DFT-r2SCAN gives monoclinic CuMn3(PO4)4 [Pm] a shortest P–O bond length of 1.50 angstrom, a shortest Mn–O bond length of 1.85 angstrom and a shortest Cu–O bond length of 1.87 angstrom.
DFT-r2SCAN gives CdZn4Se5 [I-4m2] a shortest Zn–Se bond length of 2.46 angstrom and a shortest Cd–Se bond length of 2.63 angstrom.
DFT-r2SCAN predicts that ortho-II Ba4Y2Cu6O13 has a shortest Cu–O bond length of 1.77 angstrom, a shortest Y–O bond length of 2.38 angstrom and a shortest Ba–O bond length of 2.71 angstrom.
r2SCAN+rVV10 predicts that rhombohedral RaPb2Sb2 [R-3m] has a shortest Pb–Sb bond length of 3.06 angstrom and a shortest Ra–Sb bond length of 3.56 angstrom.
DFT-r2SCAN gives monoclinic Cu2CdSnSeS3 [Cm] a shortest Cu–S bond length of 2.29 angstrom, a shortest Sn–S bond length of 2.45 angstrom, a shortest Cu–Se bond length of 2.46 angstrom and a shortest Cd–S bond length of 2.55 angstrom.
r2SCAN+rVV10 gives orthorhombic HgCdTe2 [Pbcn] a shortest Hg–Te bond length of 2.66 angstrom and a shortest Cd–Te bond length of 2.86 angstrom.
DFT-r2SCAN predicts that monoclinic Ag2Al2Se3S [C2] has a shortest Al–S bond length of 2.27 angstrom, a shortest Al–Se bond length of 2.39 angstrom and a shortest Ag–S bond length of 2.55 angstrom.
r2SCAN+U predicts that V2SiO5 [Fddd] has a shortest Si–O bond length of 1.62 angstrom and a shortest V–O bond length of 1.97 angstrom.
r2SCAN+rVV10 predicts that orthorhombic OsOBrCl [Imm2] has a shortest Os–O bond length of 1.85 angstrom, a shortest Os–Cl bond length of 2.42 angstrom and a shortest Os–Br bond length of 2.51 angstrom.
r2SCAN+rVV10 predicts that monoclinic Na3Tm2InSe6 [C2/m] has a shortest In–Se bond length of 2.78 angstrom, a shortest Tm–Se bond length of 2.82 angstrom and a shortest Na–Se bond length of 2.97 angstrom.
DFT-r2SCAN gives orthorhombic SrMgO2 [Pnma] a shortest Mg–O bond length of 1.96 angstrom and a shortest Sr–O bond length of 2.58 angstrom.
DFT-r2SCAN gives tetragonal SrMg4Ag2 [P4_2/mnm] a shortest Mg–Ag bond length of 2.85 angstrom and a shortest Sr–Ag bond length of 3.36 angstrom.